* Cu2O(100) with 5.6 bridging OH per nm² (a model of copper's native oxide), carrying the product of O-H* + MoCl5 → O-MoCl4* + HCl, reaction MoCl4* + H2 → MoHCl3* + HCl, surface cell area 1.43 nm²: rev-vdW-DF2//r²SCAN+rVV10 (remark: not checked against measurements) reaction energy from the separated reactants to the adsorbed products 1.07 eV, ΔE_r for non-interacting reactants going to non-interacting products 1.31 eV, E_des of the gaseous product 0.24 eV
* process Ti(NH)Br(a) → Ti(HBr)N(a) at the N/Ti-terminated TiN(100) surface: r²SCAN+rVV10//rev-vdW-DF2 (remark: this method puts whole depositions too far uphill) Δ_rE for separately adsorbed species 3.37 eV
* bare Mo(110), reaction Mo(CO)6 → Mo(CO)6* (between the inhibitors) at a full inhibitor layer of 2,2,6,6-tetramethyl-3,5-heptanedione (enol) (bound by Hthd → C11H19O2* + ½ H2; 1.3 per nm²), 1.54 nm² cell: rev-vdW-DF2//r²SCAN+rVV10 (remark: not checked against measurements) reaction energy from the separated reactants to the adsorbed products -3.78 eV
* a-SiO2 with an OH site density of 4.1 sites/nm², reaction O-H* + Ru(EtCp)(dmpd) → O-Ru(dmpd)* + EtCpH (Ru(EtCp)(dmpd) = (2,4-dimethylpentadienyl)(ethylcyclopentadienyl)ruthenium), surface cell area 1.45 nm²: rev-vdW-DF2//r²SCAN+rVV10 (remark: not checked against measurements; one patch of a glass that a learned potential made; the slab has a lower form) reaction energy from the separated reactants to the adsorbed products -0.31 eV, ΔE_r for non-interacting reactants going to non-interacting products 1.20 eV, E_des of the gaseous product 1.51 eV
* Si(100)-(2×1), with one F on each dimer atom, etch step H(g) → H (on its neighbour Si), with the surface's Si-Si parted (the first reaction of H• near the Si-Si back bond of (*Si)2(*SiF)SiF), 1.18 nm² cell: RPBE//r²SCAN+rVV10 (remark: not checked against measurements) ΔE from the separated reactants to the product -0.86 eV
* reaction Ru(chd)(CO)2* → Ru(chd)(CO)* + CO* on Al-terminated RuAl(100), chd: 1,3-cyclohexadiene: r²SCAN+rVV10//rev-vdW-DF2 (remark: this method puts whole depositions too far uphill) Δ_rE for separately adsorbed species 0.51 eV
* bare Ru(0001) surface, reaction Ru(EtCp)2 → C14H17Ru* + H* (by C-H scission; Ru(EtCp)2 = bis(ethylcyclopentadienyl)ruthenium) at a full inhibitor layer of isopropanol (bound by iPrOH → C3H7O* + ½ H2; 3.8 per nm²), surface cell area 1.57 nm²: r²SCAN+rVV10 (remark: not checked against measurements; the inhibitors move aside, over an unknown barrier) reaction energy from the separated reactants to the adsorbed products -0.43 eV
* step NH3* + Cl* → NH2* + HCl* on Al3Ta(110) with Al termination: r²SCAN+rVV10//rev-vdW-DF2 (remark: not checked against measurements) Δ_rE for separately adsorbed species 1.07 eV
* CH3C(CH)NC(CH3)(O)O(ads) → CH3C(CH)NC(CH3)O(ads) + O(ads) on the Cu(111) surface: optB88-vdW//rev-vdW-DF2 (remark: not checked against measurements) Δ_rE for separately adsorbed species -0.72 eV
* a-Al2O3 with an OH site density of 7.2 sites/nm², reaction OH* + Hacac → acac* + H2O (Hacac = acetylacetone (enol)), surface cell area 1.11 nm²: r²SCAN+rVV10 (remark: not checked against measurements; one patch of a glass that a learned potential made; other bonds change too; the slab has a lower form) reaction energy from the separated reactants to the adsorbed products -1.18 eV, ΔE_r for non-interacting reactants going to non-interacting products -0.27 eV, E_des of the gaseous product 0.91 eV
* bare W(110), reaction Mo(cht)(CO)3 → Mo(cht)(CO)2* + CO* (Mo(cht)(CO)3 = tricarbonyl(cycloheptatriene)molybdenum) at a full inhibitor layer of acetylacetone (enol) (bound by Hacac → C5H7O2* + ½ H2; 2.7 per nm²), 1.48 nm² cell: rev-vdW-DF2//r²SCAN+rVV10 (remark: not checked against measurements; other bonds change too) reaction energy from the separated reactants to the adsorbed products -0.35 eV
* acac* → CH3CCHC(CH3)O* + O* step on the Al/Ir-terminated (110) facet of IrAl, acac: acetylacetonate: rev-vdW-DF2 (remark: not checked against measurements) Δ_rE for separately adsorbed species -0.26 eV
* elementary step Ir(CH2CHCH2)2* + H* → Ir(CH2CHCH2)* + CH3CHCH2* on Ir(211): optB88-vdW//rev-vdW-DF2 (remark: this method puts whole depositions too far uphill) Δ_rE for separately adsorbed species 0.03 eV
* fluorosilicate glass (SiOF) with 7 atomic percent fluorine (model composition Si36F8O68), reaction Si-O + HF → Si-F + H-O of one molecule with one Si-O bond, attack on Si bonded to 4 O, cleaving one typical 1.63 Å bond to O that bridges 2 Si at 130°: rev-vdW-DF2 on r²SCAN+rVV10 geometries (remark: the same calculation in r2SCAN+rVV10 missed its lab check on reaction energies; the glass is a bond-switching model) net reaction energy E_rxn (reference: molecule in vacuum and empty glass matrix, negative values favorable) 0.00 eV
* the reaction CH4* → CH3* + H* on Al-terminated Al3Ti(110): rev-vdW-DF2 (remark: not checked against measurements) Δ_rE for separately adsorbed species 0.50 eV
* a-Si3N4 slab terminated by NH2 (4.3 nm⁻²) and NH (4.3 nm⁻²), reaction N-H* + BCl3 → N-BCl2* + HCl, surface cell area 1.16 nm²: r²SCAN+rVV10 (remark: not checked against measurements; its edge-sharing tetrahedra may be unusually reactive; one patch of a glass that a learned potential made; the adsorbed by-product has given its proton to another atom; the slab has a lower form) reaction energy from the separated reactants to the adsorbed products -1.43 eV, E_des of the gaseous product 0.89 eV
* Si2H6* → SiH3SiH2* + H* on acac-precovered Rh(111) (1.9 acac/nm²), 1.57 nm² cell, acac: acetylacetonate: rev-vdW-DF2 (remark: not checked against measurements; an adsorbed state may be short-lived; only a state on top of the layer, and a chemisorbed one may have been missed; it may split as it lands; a bond is so stretched that an adsorbate may be little more than its pieces) Δ_rE for separately adsorbed species -4.12 eV
* the reaction cyclo[CCHCHCHCHCH]* → cyclo[CCCHCHCHCH]* + H* on Mo/N-terminated β-Mo2N(001): optB88-vdW//rev-vdW-DF2 (remark: not checked against measurements) Δ_rE for separately adsorbed species -0.05 eV
* decomposition of chemisorbed or physisorbed Rh(C2H5)Cl2 to surface-bound Rh(C2H4)Cl2 and H on Al/Rh-terminated RhAl(110): rev-vdW-DF2 (remark: this method puts whole depositions too far uphill) Δ_rE for separately adsorbed species -0.19 eV
* Na2Si2O5 in the amorphous state, reaction Na-O + H2O → Na-OH + H-O of one molecule with one Na-O bond, for cleavage of one typical Na–O bond of length 2.33 Å, Na center bound to 5 O, departing O bound to 1 Si and 3 Na, angles at O of 94°, 101° and 113° to the bond: rev-vdW-DF2 on r²SCAN+rVV10 geometries (remark: the same calculation in r2SCAN+rVV10 missed its lab check on reaction energies; a learned potential made the glass; other bonds change too; the search is unsure in glasses with a metal; the attacked bond doesn't fully break) net reaction energy E_rxn (reference: molecule in vacuum and empty glass matrix, negative values favorable) 0.67 eV
* HN(CH3)2(ads) → N(CH3)2(ads) + H(ads) on Si-terminated PtSi(011) (axes b < a < c): rev-vdW-DF2 (remark: not checked against measurements) Δ_rE for separately adsorbed species -0.39 eV
* elementary step C2H5* → CH3* + CH2* on Si-terminated RhSi(011) in the MnP structure (b < a < c setting): rev-vdW-DF2 (remark: not checked against measurements) Δ_rE for separately adsorbed species 0.30 eV
* otherwise H-covered Si(001)-2×1, with its top three layers of Ge, reaction Cl* + H* → HCl(g) (recombinative desorption; both atoms leave one Ge atom) with both atoms from the first of two neighbouring top atoms that aren't dimerised (GeH-Cl and GeH-H), 2.36 nm² supercell: HSE06-D3(BJ)//r²SCAN+rVV10 (remark: not checked against measurements) reaction energy to the separated products 1.42 eV, pre-desorption reaction energy (to adsorbed products) 1.18 eV, desorption energy of the gas-phase product 0.24 eV
* reaction cyclo[CH(SiI2)CHCHCHCH]* → cyclo[CH(SiI)CHCHCHCH]* + I* on Si-terminated hexagonal MoSi2(10-11): optB88-vdW//rev-vdW-DF2 (remark: not checked against measurements; the surface itself rearranges) Δ_rE for separately adsorbed species -1.01 eV
* otherwise clean GaN(10-10), with one In atom in the nearest like top site that isn't bonded to the site, reaction H* + H* → H2(g) (recombinative desorption) at two bonded surface atoms (Ga-H and N-H), 1.32 nm² cell: RPBE//r²SCAN+rVV10 (remark: not checked against measurements) reaction energy to the separated products 1.55 eV, pre-desorption reaction energy (to adsorbed products) 1.61 eV, desorption energy of the gas-phase product -0.05 eV
* a-SiCN:H with 39 at.% H (modeled as Si36N22C28H54), reaction Si-CH3 + H2O → Si-OH + CH4 of one molecule with one Si-CH3 bond, lowest among the bonds of this kind examined: r²SCAN+rVV10 (remark: this method missed its lab check on reaction energies; the glass is a bond-switching model) E_products − E_reactants (free molecule and empty glass as reactants, byproduct removed to the gas phase) -1.75 eV
* the reaction Ni(CH2CHCH2)* + H* → Ni* + CH3CHCH2* on Si-terminated NiSi2(111): rev-vdW-DF2 (remark: this method puts whole depositions too far uphill) Δ_rE for separately adsorbed species 0.13 eV